Computed values

According to HSE06, the Zn<sub>Ga</sub>–Fe<sub>Ga</sub> pair in β-gallium(III) oxide in C2/m (charge 0, spin 2, on the Ga site with 4 O at a mean 1.84 Å and the Ga site with 6 O at a mean 2.00 Å, about C1 symmetry, nucleus: O with 1 Fe at 1.75 Å, 1 Zn at 2.03 Å and 1 Ga at 2.05 Å, 1.75 Å from the atom with the most spin) has an a<sub>iso</sub>(¹⁷O) of -7.23 MHz, a ¹⁷O dipolar hyperfine coupling T (A∥ = a<sub>iso</sub> + 2T) of 9.37 MHz, an electric quadrupole interaction constant eQV_zz/h of O-17 of -7.12 MHz, an asymmetry parameter η of 0.55, a spin-up minus spin-down electron count in the atom's Voronoi cell of 0.041 electrons and a net s-electron spin within the atom's projector augmented-wave sphere of 0.003 electrons.
According to LDA on r2SCAN+rVV10 geometries, a free-standing (-111) slab of monoclinic (P21/c) ZrO<sub>2</sub> with 6 cation layers (bare, doped with 1 N for O and 1 F for O per 44 Å² cell, dopants in the outermost cation layer) (remark: not checked against measurements) has a N solution energy with HF and NH<sub>3</sub> as sources and H<sub>2</sub>O as sink of 0.909 eV per N and a doping-induced shift of the dopant-side vacuum level relative to the far-side vacuum level of -0.27 eV.
At the r2SCAN level, C_O-H complex near the a-HfO<sub>2</sub>/a-In<sub>2</sub>O<sub>3</sub> interface (6.4 Å into the amorphous In2O3 from interface 1) (remark: one site in one model; shallow levels aren't counted; includes a wider rearrangement of the stack) shows a thermodynamically stable charge state for all Fermi levels in the gap of amorphous In<sub>2</sub>O<sub>3</sub> of 7 e.
According to HISS, substitutional N on the O site in amorphous In-Zn-O (In:Zn = 1:2) (mean over sites) (remark: a learned potential made the glass; not checked against measurements, and a related check on crystals missed; a single hole may be bound too weakly) has an effective electron correlation energy (U) of 0.03 eV.
According to DD-PBE0 on HSE06 geometries, the V<sub>Al</sub>–S<sub>N</sub> pair in 2H-aluminum nitride (charge -1, spin 1/2, about C1 symmetry, nucleus: N with 4 Al at 1.88 to 1.90 Å, 2.89 Å from the atom with the most spin, the higher in isotropic coupling's size of 2 such) has a ¹⁴N Fermi contact hyperfine constant of 4.14 MHz, an axial part b of the ¹⁴N hyperfine interaction (A∥ = a<sub>iso</sub> + 2b) of 2.29 MHz, a quadrupolar coupling constant C<sub>Q</sub> for nitrogen-14 of 0.11 MHz and a spin-up minus spin-down electron count in the atom's Voronoi cell of 0.038 electrons.
At the r2SCAN+rVV10//rev-vdW-DF2 level, the sublimation Na4(C8H6F6NO)4(s) → Na4(C8H6F6NO)4(g) (C8H6F6NO has SMILES C=CCN=C(C=C([O-])C(F)(F)F)C(F)(F)F) (molecular crystal, space group P21/c, 4 formula units per primitive cell, an ordered model of a disordered crystal) (remark: the same calculation in rev-vdW-DF2 missed its lab check on differences between like compounds) shows a static energy of sublimation ΔE<sub>sub</sub>, phonons and molecular vibrations excluded of 209.5 kJ/mol and an approximate solid-to-gas enthalpy change at 298 K (static energy change − 2RT) of 204.6 kJ/mol.
According to PBEsol at r2SCAN's lattice, N on O's site in Si2N2O in Cmc21 (charge +1, Cs symmetry, atom: the defect's N, with 2 Si as neighbours) has a highest single-atom vibrational wavenumber with all other atoms frozen of 981 cm-1.
At the r2SCAN+rVV10 on rescaled rev-vdW-DF2 geometries level, one rhodium atom incorporated substitutionally on the tantalum sublattice 0.6 Å beneath the epsilon-TaN(10-11) surface terminated by nitrogen (remark: the same calculation in rev-vdW-DF2 missed its lab check on pure metals) shows an energy to replace one tantalum atom with rhodium using the elemental solids as reservoirs of 1.71 eV.
At the r2SCAN+rVV10 level, the ligand transfer F* + Si(CH3)3(OCH3) → OCH3* + SiF(CH3)3, which hands OCH3 to a top Zn atom (originally bonded to 4 F and 1 O) on F-terminated wurtzite ZnO(10-10) with 11.9 F/nm² (1.34 nm² cell) (remark: the surface is metastable, as it has a lower form) shows a Bader charge on the reacting F atom in the transition state of -0.85 e, a Bader charge on the reacting Si atom in the transition state of 3.01 e and a Bader charge on the reacting O atom in the transition state of -1.27 e.
At the RPBE//r2SCAN+rVV10 level, the etch step PF3(g) → F (on 1 Ga) + PF2 (on 1 P) (PF3 breaking its P-F bond) on bare (110) facet of GaP (1.25 nm² cell) (remark: not checked against measurements) shows a reaction barrier with respect to the adsorbed reactant of 0.68 eV, a transition state energy with respect to the separated reactants of 0.82 eV, a barrier height for the reverse reaction of 0.50 eV and an overall activation barrier (maximum energy increase from any state to a subsequent one) of 0.82 eV.
At the optB86b-vdW on r2SCAN geometries level, Si diffusion by exchange with a vacancy in ScAl in Pm-3m (on Al's site, paired with a vacancy of Al) (remark: not checked against measurements; the whole cell distorts, so it may depend on the cell's size; an upper bound; activation energies built on it missed their lab check) shows a migration barrier in all three dimensions of 2.54 eV and an E<sub>saddle</sub>,max (solute hops) − E<sub>min</sub> (solute–vacancy pair) of 2.18 eV.
According to PBEsol, the band of the rock of CH3 bonded to N (mixed with the bend of NH bonded to Hf and N; the lower in wavenumber of 2 such; one mode per cell) at the reacting site after the step O-HfCl3* + Me2NNH2 → O-HfCl2(NHNMe2)* + HCl (earlier: HfCl4 binds at O-H and loses Cl as HCl) on α-cristobalite SiO<sub>2</sub>(101) surface with 4.9 single silanol groups per nm² (1.6 nm² cell) (remark: not checked against measurements; the product may have lower forms; rough, from few k-points) has an absolute IR intensity A per cell (E ∥ surface, both directions summed) of 2.8 km/mol.
According to HSE06//r2SCAN+rVV10, the removal of one surface atom as SiI4(g) on 4H-SiC(000-1), with one H on each top C atom, after replacing 12.2 H per nm² by I (0.98 nm² cell) (remark: not checked against measurements; a rebuilt layer, which a real surface needn't reach; an upper bound; on the hexagonally stacked one of this polytype's two terraces) has an energy required for removal at the least strongly held site found, any ligands being taken from the surface of -0.49 eV.
At the rev-vdW-DF2 level, the band of the C-C stretch of CH3 bonded to C (mixed with the C-C stretch of C bonded to three C and Ru; the lower in wavenumber of 2 such; one mode per cell) at the reacting site after the step Ru(dmbd)(CO)3 → Ru(dmbd)(CO)2* + CO* (dmbd = 2,3-dimethylbutadiene) on clean Al(111) (1.1 nm² cell) (remark: the product may have lower forms) shows a ⟨d⟩ of the stretching bonds of 1.502 Å.
According to PBEsol, Sr- and Nb-codoped o-ZrO<sub>2</sub> (Pca2₁), Sr at 3.12% and Nb at 6.25% of the cation sublattice (stress-free, one quasi-random Zr29Nb2SrO64 cell, uniform polarization reversal with oxygen crossing the cation planes, through Pbcm) (remark: the same calculation in r2SCAN+rVV10 missed its lab check; real films switch at far lower fields) has a forward intrinsic coercive field (maximum-slope estimate from the switching path) of 14.7 MV/cm and an intrinsic coercive field from the maximum slope of the switching path, backward of 15.4 MV/cm.
According to HSE06 on r2SCAN geometries, Na interstitial at the perfect screw dislocation in cadmium telluride in F-43m (Burgers vector 1/2⟨110⟩, line along ⟨110⟩, core structure: shuffle set, in the middle of a six-membered ring, one defect per 18.5 Å of line) (remark: not checked against measurements) has a thermodynamically stable defect charge state at the core, midgap Fermi level of 1 e, a ground-state charge of the defect in bulk material away from the dislocation, E<sub>F</sub> at the middle of the band gap of 1 e and a charge transition level ε(+3/+1) at the dislocation core, relative to the bulk VBM of 0.48 eV.
At the PBEsol at r2SCAN's lattice level, Cd on Ga's site next to F on N's site in wurtzite GaN in P63mc (charge +1, Cs symmetry) shows a mean separation of the defect's fluorine atom from 3 neighbouring gallium atoms of 2.136 Å.
According to r2SCAN, the Si<sub>Hf</sub>–Al<sub>Hf</sub> pair in ordered Hf<sub>0.5</sub>Zr<sub>0.5</sub>O<sub>2</sub> in Pc (polar orthorhombic phase, Hf and Zr in alternate (001) planes, charge -1, C1 symmetry, local vibrational mode: the 3rd highest of 3) has a fraction of the mode's kinetic energy localized on the defect's Si atom of 0.40, a normalized kinetic energy distribution (KED) weight in the mode for a neighboring O atom 1.66 Å away from the defect's Si of 0.36, a normalized kinetic energy distribution (KED) weight in the mode for a neighboring O atom 1.68 Å away from the defect's Si of 0.08 and a normalized kinetic energy distribution (KED) weight in the mode for a neighboring O atom 1.65 Å away from the defect's Si of 0.04.
According to r2SCAN, an ordered substitutional alloy with Cr occupying 1/16 of the Ru sites in ruthenium in P6<sub>3</sub>/mmc (neutral Ru15Cr cell of symmetry P-6m2, in tension along [0001], other stresses relaxed) has a μ<sub>tot</sub> (per 16-atom cell, 0% tensile strain) of 0.44 Bohr magnetons, a μ<sub>tot</sub> (per 16-atom cell, 1% tensile strain) of 0.42 Bohr magnetons, a μ<sub>tot</sub> (per 16-atom cell, 2.5% tensile strain) of 0.39 Bohr magnetons, a μ<sub>tot</sub> (per 16-atom cell, 5% tensile strain) of 0.35 Bohr magnetons, a μ<sub>tot</sub> (per 16-atom cell, 7.5% tensile strain) of 0.37 Bohr magnetons and a μ<sub>tot</sub> (per 16-atom cell, 10% tensile strain) of 0.37 Bohr magnetons.
According to r2SCAN, Fe diffusion by exchange with a vacancy in niobium diboride in P6/mmm (on Nb's site, paired with a vacancy of Nb) (remark: this method missed its lab check; the ideal crystal is unstable in this method; an upper bound) has a diffusion activation energy at constant vacancy concentration of 4.88 eV.
At the r2SCAN+rVV10 level, N/InP(110) with 2.7 N atoms nm⁻² adsorbed on the originally clean surface (1.47 nm² cell) (remark: a rebuilt layer, which a real surface needn't reach; this method missed its lab check on level shifts) shows a vacuum-level shift ΔE<sub>vac</sub> from the unmodified surface, with the slab-interior potential as reference of -0.28 eV.
According to HSE06 on r2SCAN geometries, an O atom (bonded to 2 In and 1 Zn; 2.68 Å from the defect) at interstitial H (charge -1; as H on metal; nearest metals Zn at 1.7 Å, In at 2.0 Å, Zn at 2.5 Å, Zn at 3.2 Å and In at 3.3 Å) in a-InZnO (In:Zn = 5:1) (remark: such values missed their lab check; a learned potential made the glass; usually not the lowest form at this charge) has a C_Q(¹⁷O) of 6.15 MHz.
According to HSE06, the H<sub>i</sub>–Ga<sub>As</sub> pair in zinc-blende gallium arsenide in F-43m (in its lowest form at each charge) has a relaxation volume of the defect with charge 0 of 12.1 Å³, a (dE_f/dε_∥)_min over orientations, (001) biaxial strain, tension positive, q = 0 of -67 meV/%, a largest (most positive or least negative) strain derivative of the formation energy among defect orientations, (001) biaxial tension, q = 0 of -61 meV/%, a minimum ∂E<sub>form</sub>/∂ε over orientations, uniaxial tension along [110] with lateral relaxation, charge state 0 of -56 meV/% and a dE_f/dε for uniaxial stress ∥ [110] (ε > 0 in tension, q = 0, max. over orientations) of -7 meV/%.
According to HSE06+D3(BJ), an interfacial S-vacancy–NH complex at the a-HfO<sub>2</sub>/1L-WS<sub>2</sub> interface (1.5 Å into the monolayer WS2 from interface 1) (remark: one site in one model; one charge is only metastable; the passivant doesn't stay bonded at the defect; includes a wider rearrangement of the stack; this method missed its lab check) has an ε(+2/+1) − E<sub>VBM</sub> (monolayer WS<sub>2</sub>) of -0.26 eV.
According to r2SCAN+rVV10, the reaction Sn-O + H2O → Sn-OH + H-O of one molecule with one Sn-O bond in amorphous SnO2 (lowest found in a search over such bonds) (remark: barely checked against measurements; a learned potential made the glass; probably about 0.2 eV too low, to judge by coupled cluster on molecules; the search is unsure in glasses with a metal; the molecule may have easier ways to react; the attacked bond doesn't fully break) has a TS energy (relative to the isolated molecule and bare glass) of -0.77 eV.
According to HSE06 on r2SCAN+rVV10 geometries, wurtzite GaN with 33.3% Lu on the cation sublattice ((0001) film at +1% biaxial strain, one quasi-random Ga32Lu16N48 cell, lowest unconstrained path found for polarization reversal in 48 formula units) has a calculated electronic band gap (at the transition state) of 2.8 eV.
According to CCSD(T)//ωB97X-D3(BJ), the gas-phase dissociation MoCp(OMe) → Mo(OMe) + Cp (remark: not checked against measurements) has a ΔE<sub>diss</sub>(0 K) of 4.39 eV.
At the r2SCAN on r2SCAN+rVV10 geometries level, a surface O atom (bonded to 2 Hf, and to Si of the adsorbate; level with the adsorbate-free surface's top heavy atom) beside reacted SiH3(NiPr2) (split into C6H16NSi (on Hf and O) and H (on Hf)) on clean m-HfO<sub>2</sub>(001) (coverage 0.95 per nm²) (remark: the surface is metastable, as it has a lower form; other products may be lower) shows a Q<sub>Bader</sub> of O (ground state) of -1.51 e and a Q<sub>Bader</sub> of O (final state, incl. core-hole charge) of -0.90 e.
At the r2SCAN+rVV10//rev-vdW-DF2 level, the reaction AlH3(N(CH3)3)* → AlH2(N(CH3)3)* + H* on Ir(111) precovered with 3.1 acac per nm² (1.61 nm² cell, acac: acetylacetonate) (remark: the same calculation in rev-vdW-DF2 missed its lab check on clean surfaces' barriers; a bond is so stretched that an adsorbate may be little more than its pieces; the layer rearranges into a higher form than its reference, and a lower one may exist; an adsorbed state may be short-lived; it may split as it lands; the layer has a lower arrangement that the search missed; the search may have missed a lower arrangement of the layer) shows a forward activation barrier from the adsorbed reactant of 0.31 eV.
At the PBEsol + non-self-consistent spin-orbit coupling on rescaled r2SCAN geometries level, an unsupported Ø 0.65 nm nanowire with [0001] axial orientation, made of tantalum disilicide in P6<sub>2</sub>22 (15 atoms per repeat, as Ta5Si10) (remark: partly reconstructed from the ideal cut) shows an electronic density of states at the Fermi energy, N(E<sub>F</sub>) of 0.269 states/(eV atom).
At the TASK level, N on O's site near the interface of amorphous SiO2 on amorphous InGaZnO4 (6.5 Å into the amorphous InGaZnO4 from interface 1, at a site bonded to 1 Ga + 1 In + 1 Zn) (remark: one site in one model; includes a wider rearrangement of the stack; a lower state of another sort isn't counted; not converged with the cell's size; an unsure charge correction; the same calculation in HSE06 missed its lab check) shows an effective correlation energy U_eff at charge state +4 of 1.21 eV.
At the r2SCAN ΔSCF on r2SCAN+rVV10 geometries level, a C atom (in C6H7; bonded to H and 2 C, and to Ti of the surface; one of 4 alike) of reacted Pt(MeCp)Me3 (split into C3H9Pt (on Si and Ti) and C6H7 (on Ti)) on clean C54 TiSi<sub>2</sub>(001) surface (coverage 0.64 per nm²) (remark: not checked against measurements; the thin slab distorts; the surface is metastable, as it has a lower form; other products may be lower) shows a core-level C 1s binding-energy shift (relative to C bonded to H, 2 C and Pt in gaseous Pt(MeCp)Me3, a mean over 4 such atoms, after adding the adsorbate-free surface's work function) of -1.94 eV, an initial-state part of the C 1s shift (relative to C bonded to H, 2 C and Pt in gaseous Pt(MeCp)Me3, a mean over 4 such atoms, after adding the adsorbate-free surface's work function) of 0.12 eV and a final-state (screening) part of the C 1s shift (relative to C bonded to H, 2 C and Pt in gaseous Pt(MeCp)Me3, a mean over 4 such atoms, after adding the adsorbate-free surface's work function) of -2.06 eV.